Within r2SCAN on HSE06 geometries, Cl on O's site next to Y on Zr's site in monoclinic ZrO2 (P21/c) (charge -1, spin 1/2, on the O site with 3 Zr at a mean 2.09 Å, about C1 symmetry) is found to have a total spin population on the Cl atoms of 0.01 electrons, a total spin population on the O atoms of 0.28 electrons, a total spin population on the Y atoms of 0.00 electrons and a total spin population on the Zr atoms of 0.70 electrons.